Calculated properties

HSE06-D3(BJ)//r2SCAN+rVV10 run on otherwise H-covered 4H-SiC(000-1), reaction BH3(g) → BH2* + H* (dissociative adsorption) at two neighbouring top atoms (bare C and bare C), 0.98 nm² cell (remark: not checked against measurements; its electronic state is in doubt) finished: E_ads before reaction (negative = bound) = -1.09 eV
RPBE//r2SCAN+rVV10 run on (2×1)-reconstructed diamond(100), dimer atoms each terminated by one H, etch step (*C)2(*CH)CH + HF(g) → (*C)(*CH)CHF + *CH (HF breaking the C-C back bond), 1.01 nm² surface cell (remark: not checked against measurements) finished: adsorption energy E_ads before reaction (negative = exothermic) = 0.06 eV, energy of the product state with respect to the non-interacting reactants = 3.86 eV
HSE06-D3(BJ)//r2SCAN+rVV10 with a CCSD(T) cluster correction run on α-cristobalite SiO2(101) slab with 4.9 single Si–OH groups per square nanometer of surface, reaction O-SiMe2Cl* + NH3 → O-SiMe2(NH2)* + HCl (co-reactant's ligand exchange; following O-H* + SiMe2Cl2 → O-SiMe2Cl* + HCl; the grafted Si is bonded to one O of the surface), 1.63 nm² supercell (remark: not checked against measurements) finished: adsorption energy E_ads of the reactant (negative = exothermic) = -0.68 eV, reaction energy with reactants and products at infinite separation = 0.35 eV, pre-desorption reaction energy E_rxn (vs. separated reactants) = -0.07 eV, volatile by-product desorption energy = 0.42 eV
ωB97M-V//r2SCAN+rVV10 run on Ge(111):H, reaction GeH4(g) + H* → GeH3* + H2(g) (exchange with a surface group; the molecule's Ge atom gives one of its own H atoms to the leaving group, and takes the surface's) at a surface Ge atom, 1.25 nm² surface cell (remark: not checked against measurements) finished: E_ads before reaction (negative = bound) = -0.16 eV, energy of the separated products relative to the separated reactants = -0.39 eV, pre-desorption reaction energy, from separated reactants to adsorbed products = -0.44 eV, energy of desorption of the gaseous product = 0.04 eV
r2SCAN+rVV10 run on adsorbate-free Pt(111), etch step CF4(g) → CF3 (on 1 Pt) + F (on 1 Pt) (CF4 breaking its C-F bond), 1.07 nm² surface cell (remark: not checked against measurements; its electronic state is in doubt) finished: E_ads before reaction (negative = bound) = -0.27 eV, reaction energy ΔE_r from the isolated reactants to the product = 0.11 eV
ωB97M-V//r2SCAN+rVV10 run on GaN(11-20) surface without adsorbates, reaction Mg(C5H5)2(g) → MgC5H5* + C5H5* (dissociative adsorption; MgC5H5 goes to the Ga atom and C5H5 to the N atom) at two top atoms that face each other across a trough (bare Ga and bare N), 1.14 nm² surface cell (remark: not checked against measurements) finished: E_ads before reaction (negative = bound) = -1.98 eV
HSE06-D3(BJ)//r2SCAN+rVV10 run on InN(000-1) surface with hydrogen adatoms, reaction GaH(g) + H* → GaH2* (insertion in a surface bond) at a surface N atom, fractional H surface coverage 0.75, slab supercell with 1.30 nm² surface area per side (remark: not checked against measurements) finished: E_ads before reaction (negative = bound) = -1.72 eV, overall reaction energy, from the separated reactants to the product = -1.52 eV
r2SCAN+rVV10 run on LaF3(0001) surface, ligand transfer F* + Ga(CH3)3 → CH3* + GaF(CH3)2, which hands CH3 to a top La atom (originally bonded to 9 F), 1.33 nm² surface cell (remark: not checked against measurements) finished: E_ads before reaction (negative = bound) = -1.08 eV, energy of the adsorbed product state with respect to the separated reactants = 0.56 eV
rev-vdW-DF2//r2SCAN+rVV10 run on clean AlN(10-10), reaction PH3(g) → PH2* + H* (dissociative adsorption; PH2 goes to the Al atom and H to the N atom) at two top atoms that face each other across a trough (bare Al and bare N), 1.23 nm² cell (remark: not checked against measurements) finished: adsorption energy E_ads of the reactant (negative = exothermic) = -1.08 eV, ΔE from reactants at infinite separation to product = -1.73 eV
RPBE//r2SCAN+rVV10 run on β-Si3N4 (0001) slab with 6.0 surface NH2 and 6.0 surface NH per square nanometer, etch step (*N)2(*NH)SiF + HCl(g) → (*N)(*NH)SiClF + *NH (HCl breaking the Si-N back bond (to *N)), 1.50 nm² surface cell (remark: not checked against measurements; a proton is already shared or passed in the adsorbed state) finished: E_ads before reaction (negative = bound) = -0.52 eV
ωB97M-V//r2SCAN+rVV10 run on clean (-111)-oriented slab of monoclinic ZrO2, ligand transfer O* + SiF4 → O-SiF3* + F*, which hands F to a top Zr atom (originally bonded to 6 O), 1.33 nm² surface cell (remark: not checked against measurements) finished: E_ads before reaction (negative = bound) = -2.09 eV, reaction energy ΔE_r from the isolated reactants to the product = -2.20 eV
rev-vdW-DF2//r2SCAN+rVV10 run on MgF2(110) surface, ligand transfer F* + AlCl(CH3)2 → CH3* + AlFCl(CH3), which hands CH3 to a top Mg atom (originally bonded to 5 F; already with 1 CH3 in place of as many F), 1.58 nm² surface cell (remark: not checked against measurements) finished: E_ads before reaction (negative = bound) = -1.69 eV
HSE06-D3(BJ)//r2SCAN+rVV10 run on adsorbate-free GaAs(110), reaction SiH3(NiPr2) → SiH3* + NiPr2* (dissociative adsorption), 1.35 nm² surface cell (remark: not checked against measurements) finished: E_ads before reaction (negative = bound) = -1.00 eV, overall reaction energy, from the separated reactants to the product = -0.70 eV, energy of the product at the best site found, relative to the separated reactants = -0.75 eV
r2SCAN+rVV10 run on clean (111) surface of Rh, reaction Pt(MeCp)Me3 → Pt(MeCp)Me2* + Me* (dissociative adsorption), 0.99 nm² surface cell (remark: not checked against measurements; r2SCAN+rVV10's magnetism here may be an artefact) finished: E_ads before reaction (negative = bound) = -1.23 eV, overall reaction energy, from the separated reactants to the product = -0.86 eV
HSE06-D3(BJ)//r2SCAN+rVV10 run on clean (-111) facet of monoclinic HfO2, reaction SiH2(NEt2)2 → SiH2(NEt2)* + NEt2* (dissociative adsorption), 1.31 nm² surface cell (remark: not checked against measurements) finished: E_ads before reaction (negative = bound) = -2.13 eV, overall reaction energy, from the separated reactants to the product = -2.02 eV, energy of the product at the best site found, relative to the separated reactants = -2.60 eV
RPBE//r2SCAN+rVV10 run on hydroxylated β-Ga2O3 substrate, (010) face, OH site density 5.8 nm^-2 (terminal) and 5.8 nm^-2 (bridging), reaction O-H* + GaMe2Cl → O-GaMeCl* + CH4 (first ligand exchange), 1.37 nm² surface cell (remark: not checked against measurements) finished: E_ads before reaction (negative = bound) = -0.26 eV, energy of the separated products relative to the separated reactants = -0.80 eV, E(separated products, best site found) − E(separated reactants) = -1.22 eV, pre-desorption reaction energy, from separated reactants to adsorbed products = -0.72 eV, energy of desorption of the gaseous product = -0.08 eV
r2SCAN+rVV10 run on β-ZrF4(100) with one added ZrF4 unit, ligand transfer F* + CCl4 → Cl* + CFCl3, which hands Cl to the added Zr atom (originally bonded to 6 F), 1.54 nm² cell (remark: not checked against measurements) finished: E_ads before reaction (negative = bound) = -0.44 eV, ΔE (separated reactants → separated products) = 0.19 eV, energy of the adsorbed product state with respect to the separated reactants = -0.27 eV, ΔE_des of the gaseous product = 0.46 eV, reaction energy from the separated reactants to the separated products, in the surface's lowest form found = 0.01 eV
HSE06-D3(BJ)//r2SCAN+rVV10 run on clean c(4×4)β surface of AlAs(001), reaction HCl(g) → Cl* + H* (dissociative adsorption) at the two atoms of one dimer (bare As and bare As), dimer at the middle position of its block, surface cell of 1.28 nm² (remark: not checked against measurements) finished: adsorption energy E_ads of the reactant (negative = exothermic) = -0.24 eV, ΔE from reactants at infinite separation to product = 0.52 eV
rev-vdW-DF2//r2SCAN+rVV10 run on clean (0001) surface of the α polymorph of Al2O3, reaction Si2Cl6 → SiCl3* + SiCl3* (dissociative adsorption; SiCl3 = trichlorosilyl), 1.37 nm² surface cell (remark: not checked against measurements) finished: E_ads before reaction (negative = bound) = -0.85 eV, overall reaction energy, from the separated reactants to the product = -2.38 eV
HSE06-D3(BJ)//r2SCAN+rVV10 with a CCSD(T) cluster correction run on Si(001)-(2×1):H, reaction CH3(g) + H* → CH4(g) (abstraction by a radical) at a surface Ge atom next to Ge, 2.36 nm² supercell (remark: not checked against measurements) finished: adsorption energy E_ads of the reactant (negative = exothermic) = -0.13 eV, reaction energy with reactants and products at infinite separation = -1.48 eV, pre-desorption reaction energy E_rxn (vs. separated reactants) = -1.61 eV, volatile by-product desorption energy = 0.14 eV
HSE06-D3(BJ)//r2SCAN+rVV10 run on hydroxylated ZnO (wurtzite) (0001), 5.6 bridging OH/nm^2, reaction O-ZnMe* + H2O → O-Zn(OH)* + CH4 (co-reactant's ligand exchange; following O-H* + ZnMe2 → O-ZnMe* + CH4; the grafted Zn is bonded to one O and one OH of the surface), 1.08 nm² surface cell (remark: not checked against measurements; the polar slab has an unscreened field) finished: E_ads before reaction (negative = bound) = -1.15 eV, energy of the separated products relative to the separated reactants = -0.76 eV, pre-desorption reaction energy, from separated reactants to adsorbed products = -0.91 eV, energy of desorption of the gaseous product = 0.15 eV
HSE06-D3(BJ)//r2SCAN+rVV10 run on HfF4(-111) surface, ligand transfer F* + AlCl(CH3)2 → Cl* + AlF(CH3)2, which hands Cl to a top Hf atom (originally bonded to 6 F), 1.78 nm² surface cell (remark: not checked against measurements) finished: E_ads before reaction (negative = bound) = -1.64 eV, ΔE (separated reactants → separated products) = -0.03 eV, energy of the adsorbed product state with respect to the separated reactants = -1.57 eV, ΔE_des of the gaseous product = 1.54 eV
HSE06-D3(BJ)//r2SCAN+rVV10 run on fluorinated rutile SnO2(110), with 4.7 terminal F and 4.7 bridging F per nm², etch step *SnF2 + HCl(g) → *SnF2-Cl + H (on 1 O) (HCl splitting its H-Cl bond), at a site with one Sn that starts bonded to O at 2.02, O at 2.02, O at 2.03, O at 2.03, F at 2.08 and F at 2.08 Å, 1.29 nm² cell (remark: not checked against measurements; may be too low, as electrons may enter the slab's coarsely sampled conduction band; sensitive to the slab's thickness) finished: adsorption energy E_ads before reaction (negative = exothermic) = -0.33 eV
HSE06-D3(BJ)//r2SCAN+rVV10 run on otherwise hydrogen-terminated Ge(001) 2x1 surface, reaction SiHCl3(g) → SiHCl2* + Cl* (dissociative adsorption; SiHCl2 goes to the Ge atom and Cl to the Sn atom) at neighbouring atoms of two dimers in one row (bare Ge and bare Sn), 2.56 nm² surface cell (remark: not checked against measurements) finished: E_ads before reaction (negative = bound) = -0.69 eV, overall reaction energy, from the separated reactants to the product = -1.89 eV